Computed values

| Crystal | Space group | Case | Theory | Remark | Surface energy [J/m2] |
|---|---|---|---|---|---|
| Hf₂ZrIrN(110) | Cmcm | 9.3 Å film | HSE | doubtful: it includes the strain energy of another functional's geometry | 2.28 |
| Rh₃In(100) | I4/mmm | 7.9 Å film | MS0 | doubtful: it includes the strain energy of another functional's geometry | 2.06 |